## barium hafnium titanium oxide Ba3HfTi2O9 (space group No. 38)
DFT-PBEsol results
theoretical energy band gap: 2.5 eV